DFT results

transition-state theory on r²SCAN+rVV10 (no better than guessing on published processes) run on clean ruthenium (0001) versus OH-terminated amorphous SiO₂ (4.1 OH/nm²), initial uptake of (ethylcyclopentadienyl)(pyrrolyl)ruthenium after the inhibitor acetic acid (100 Pa; a full layer wherever it stays), precursor supplied at 10 Pa (remark: this method missed its lab check on sticking probabilities; first steps on ideal surfaces, not a film's selectivity; one patch of a glass that a learned potential made; the slab has a lower form; this approach missed its lab check on selectivity; uptake on Ru(0001) is rough; uptake on SiO2 is rough) finished: log10 of the ratio of the uptake rate on Ru(0001) to that on SiO₂ at 150 °C = -47.4, log10 of the ratio of the uptake rate on Ru(0001) to that on SiO₂ at 250 °C = -38.2